DFT results

Calculations on the reaction O-H* + ZnEt2 → O-ZnEt* + C2H6 (first ligand exchange) on wurtzite-phase ZnO(10-10) carrying 3.0 terminal OH/nm², 3.0 bridging OH/nm² and 3.0 H₂O/nm² (slab model with a 1.34 nm² lateral cell) with ωB97M-V//r²SCAN+rVV10 (remark: r2SCAN+rVV10 missed its lab check on barriers) yield an activation barrier relative to the adsorbed state of 0.61 eV, a TS energy vs. separated reactants of -0.18 eV, a reverse barrier height with respect to the products in their adsorbed state of 1.69 eV and an overall activation energy, largest rise from any state to a later one, with desorption included of 0.61 eV.
With RPBE//rev-vdW-DF2, we obtain for HCHO on ethylbenzene-modified Mo(110) (1.7 ethylbenzene molecules nm⁻²) (1.75 nm² cell, PhEt: ethylbenzene) (remark: the same calculation in rev-vdW-DF2 missed its lab check on clean surfaces; the search may have missed a lower arrangement of the layer) an energy of adsorption (negative = exothermic) of -1.42 eV.